Simulation summary

formula & system & theory & remark & result \\
\hline
amorphous In-Ga oxide (In:Ga = 3:1) & O atom (bonded to 2 In and 1 Ga; to 2 In and 2 Ga without the defect; 3.25 Å from the defect) at an O vacancy holding two H (charge +2; as one H on metal and a hydroxyl; the missing O was bonded to 1 In and 2 Ga; nearest metals Ga at 1.7 Å, Ga at 2.2 Å, In at 2.4 Å, In at 3.2 Å and Ga at 3.4 Å) & r2SCAN & not checked against measurements; a learned potential made the glass; includes a lasting rearrangement of the glass; without the cell's charged background, about 0.2 eV higher per unit of positive charge; with the core hole its sign may differ & O 1s binding energy shift without final-state effects, relative to the O average in the defect-free film 0.30 eV; initial-state contribution to the O 1s binding energy shift, referenced to the same atom with no defect present -0.10 eV \\
wurtzite GaN co-doped with Mg (8.33% of cation sites) and Zr (8.33% of cation sites) & (0001) film at -2% biaxial strain, one quasi-random Ga40Mg4Zr4N48 cell & LDA & not checked against measurements & piezoelectrically stiffened longitudinal sound velocity along the c axis 7.84 km s⁻¹ \\